{"formula": "C₂F₆ on the (101) face of low-cristobalite SiO₂ bearing 4.9 single silanol groups per nm²", "case": "associative (non-dissociative) adsorption at 0.61 nm⁻²", "xc": "RPBE-D3//r²SCAN+rVV10", "remark": "the same calculation in r2SCAN+rVV10 missed its lab check", "E_ads (negative for stable adsorption) [eV]": -0.15}
{"formula": "TiCpCl3 adsorbed on Si-terminated TiSi(210) (axes b < c < a)", "xc": "RPBE//rev-vdW-DF2", "remark": "the same calculation in rev-vdW-DF2 missed its lab check", "adsorption energy (negative values indicate binding) [eV]": -0.28, "ΔE_f [Ti(s), CH₄(g), HCl(g), H₂(g) reference] [eV]": 1.82}
{"formula": "Si(OEt)4 adsorbed on β-Si3N4(0001) with 6.0 OH and 6.0 NH per nm²", "case": "associative (non-dissociative) adsorption at 0.67 nm⁻²", "xc": "HSE06-D3//r²SCAN+rVV10", "remark": "not checked against measurements; the surface is metastable, as it has a lower form", "E_ads (negative for stable adsorption) [eV]": -1.16}
{"formula": "EtSH adsorbed on bare Si(100), with buckled dimers (p(2×2))", "case": "associative (non-dissociative) adsorption at 0.85 nm⁻²", "xc": "ωB97M-V//r²SCAN+rVV10", "remark": "the same calculation in r2SCAN+rVV10 missed its lab check; at best metastable, as a reacted form is lower in r2SCAN+rVV10", "E_ads (negative for stable adsorption) [eV]": -1.42}